Task: estimate the r2SCAN+rVV10 result for a (010) slab of triclinic Tl₄Ta₂S₁₁ in P-1 (S termination above Tl (out of TlS), S, S, S (out of TlS), Ta and S, from the bulk band edges).
Answer: ionization energy 5.1 eV

Task: estimate the r2SCAN with HSE06 band edges result for a N-on-Bi substitution in half-Heusler YPdBi (in the growth environment that most promotes this defect) (remark: further charges may be stable).
Answer: formation energy with Fermi level in mid gap 4.10 eV

Task: estimate the r2SCAN+rVV10 result for the interchange of one Sn atom and one Sr atom in antiperovskite Sr₃SnO (charge: 0) (remark: ends as another defect, in which an exchanged atom lies far from the site that it was given).
Answer: energy to exchange two nearby atoms 6.73 eV

Task: estimate the r2SCAN with HSE06 band edges result for an In-on-Al antisite defect in cubic ordered In₀.₇₅Al₀.₂₅P in P-43m (in the growth environment that most promotes this defect).
Answer: formation energy with Fermi level in mid gap -0.07 eV

Task: estimate the r²SCAN result for a (100) slab of monoclinic CaCu₂Sn₂ in C2/m (Ca termination above Sn).
Answer: work function 2.3 eV

Task: estimate the PBE0 result for Ca on Hf's site in monoclinic HfO2 in P21/c (remark: the host may rearrange around Ca_Hf(0)).
Answer: transition level above valence band (0/-2) 1.60 eV

Task: estimate the r²SCAN result for a neutral vacant O site in orthorhombic Bi₂W₂O₉ in Pbcn (under oxygen-rich conditions, 8d position at fractional coordinates 0.25, 0.01, 0.41).
Answer: unrelaxed formation energy 4.23 eV and change of net moment 0.0 μB

Q: What does r²SCAN give for a dilute Sn impurity in L12 Mn₃Ge in Pm-3m (remark: it replaces Ge; with a chemical potential of -0.48 eV for the replaced atom)?
A: The heat of solution from its element is 0.12 eV.

Task: estimate the r²SCAN result for a (110) slab of cubic ordered ZnSe₀.₈₇₅S₀.₁₂₅ in F-43m (Zn₄Se₄ termination above Zn₄Se₃S, from the bulk band edges).
Answer: ionization energy 6.0 eV

Task: estimate the r²SCAN result for a (100) slab of tetragonal DyMn₁₂ in I-4m2 (DyMn₄ termination above Mn).
Answer: work function 4.1 eV

Q: What does HSE06 give for the (130) surface of K2MnS2 in Ibam (ending in K over half a plane of S and KS, from the bulk band edges)?
A: The ionization energy is 3.5 eV.

Task: estimate the r2SCAN+rVV10 with HSE06 band edges result for a F-on-Se substitution in orthorhombic In₄Se₃ in Pnnm (Wyckoff position 4g (0.34, 0.42, 0)).
Answer: transition level above valence band (+1/0) 0.59 eV and transition level below conduction band (+1/0) 0.00 eV

Task: estimate the DD-RSH-CAM result for interstitial As in chernovite (YAsO₄).
Answer: transition level above valence band (+5/+3) 2.51 eV, transition level below conduction band (+5/+3) 5.65 eV, transition level above valence band (+3/+2) 3.96 eV, transition level below conduction band (+3/+2) 4.19 eV, transition level above valence band (+2/+1) 3.96 eV and transition level below conduction band (+2/+1) 4.19 eV

Q: What does r2SCAN+rVV10 with HSE06 band edges give for a La-on-Ca substitution in orthorhombic Sr₂CaP₂ in Ibam (remark: further charges may be stable)?
A: The unpaired electrons (charge +1) is 0.00 and the unpaired electrons (charge 0) is 1.

Q: What does HSE06 give for a S-on-P substitution in monoclinic BaPt₂P₃ in P2₁/c (Wyck. 4e, frac. coords [0.07, 0.12, 0.57])?
A: The transition level above valence band (+1/0) is 0.46 eV and the transition level below conduction band (+1/0) is 0.01 eV.

Q: What does r²SCAN give for a (010) slab of orthorhombic BiMg₂O₂(PO₄) in Cmcm (half a plane of O termination above BiMg₂, from the bulk band edges)?
A: The electron affinity is 0.9 eV.

Q: What does HSE06 give for a (021) slab of triclinic AgZn₃InS₅ in P1 (AgZn₃InS₅ termination above S, from the bulk band edges)?
A: The electron affinity is 4.2 eV.

Q: What does HSE06 give for a (110) slab of orthorhombic CdGeAsP in I2₁2₁2₁ (As termination above CdGe, from the bulk band edges)?
A: The ionization energy is 5.3 eV.

Task: estimate the r²SCAN result for a (11-20) slab of rhombohedral Sr₆CaSn(BO₃)₆ in R-3 (O termination above half a plane of Sr and Sr).
Answer: surface energy 1.0 J/m2

Q: What does r2SCAN with HSE06 band edges give for P vacancy in Mg2Si2AsP3 in C2 (site 4c at 0.25 0.26 0.71) (remark: further charges may be stable)?
A: The transition level above valence band (+3/+1) is 0.23 eV, the transition level below conduction band (+3/+1) is 1.70 eV, the transition level above valence band (+1/0) is 1.04 eV, the transition level below conduction band (+1/0) is 0.89 eV, the transition level above valence band (0/-1) is 1.39 eV and the transition level below conduction band (0/-1) is 0.54 eV.

Q: What does r²SCAN give for a (100) slab of cubic GdAl₂ in Fd-3m (half a plane of Al termination above Gd)?
A: The outer atoms move out from slab middle (Al) is -0.14 Å.

Q: What does r²SCAN give for a (001) slab of monoclinic BaSc₄Si₅O₁₇ in P2₁/m (2 O termination above Ba (out of BaO₂), 2 O, 2 Si, Sc₂O₂, 2 O, 2 O (out of BaO₂) and Si)?
A: The surface energy is 1.1 J/m2.

Q: What does HSE06 on a learned potential's paths give for O vacancy (Va_O) diffusion in cubic Sr₆ZrO₈ in Fm-3m (ion charge: -2, path: the easiest)?
A: The migration barrier is 2.16 eV.

Q: What does r²SCAN give for a (101) slab of tetragonal ScMn₂Ga₅ in I4/mmm (half a plane of Ga termination above Ga and Mn)?
A: The work function is 4.4 eV.

Q: What does r2SCAN+rVV10 give for the (100) surface of CH3NH3AsO2·H2O in P21 (ending in half a plane of H over half a plane of H, C (out of CN), N (out of CN), half a plane of H, half a plane of H and O, from the bulk band edges)?
A: The ionization energy is 4.1 eV.

Q: What does r2SCAN+rVV10 give for a (100) slab of orthorhombic Ba₂TiS₄ in Pnma (S (out of BaS) termination above Ba (out of BaS), Ba, 2 S, S, Ti, Ti, S, 2 S, Ba, BaS, BaS and Ba)?
A: The filled surface states above valence top is 0.11 eV and the tensile surface stress averaged over directions is 0.6 N/m.

Task: estimate the r2SCAN with HSE06 band edges result for interstitial O in Cd2BeO3 in Cmc21.
Answer: unpaired electrons (charge +1) 1 and unpaired electrons (charge 0) 0.00

Q: What does r²SCAN give for a (101) slab of orthorhombic Ba₂ReO₅ in Pnma (2 O termination above Ba)?
A: The moment within spheres of topmost atoms (Re) is 0.06 μB.

Q: What does HSE06 give for a (010) slab of M-fergusonite TbNbO₄ (2 O termination above Tb, from the bulk band edges) (remark: 4f levels left out)?
A: The electron affinity is 3.1 eV.

Q: What does r²SCAN give for the random-alloy phase of Nb₃Te₀.₅Pb₀.₅ in Pm-3n?
A: The volume is 19 Å³/atom.

Q: What does r²SCAN give for a (11-20) slab of delafossite CuScO₂ in R-3m (CuScO₂ termination above CuScO₂)?
A: The outer atoms move out from slab middle (Cu) is -0.17 Å, the outer atoms move out from slab middle (Sc) is -0.19 Å and the outer atoms move out from slab middle (O) is -0.06 Å.

Q: What does DD-RSH-CAM give for a vacant N site in rhombohedral Na₄CdU₃N₈ in R-3m (Wyck. 18h, x/a = 0.15, y/b = 0.85, z/c = 0.1)?
A: The transition level above valence band (+3/+2) is 0.73 eV and the transition level below conduction band (+3/+2) is 2.05 eV.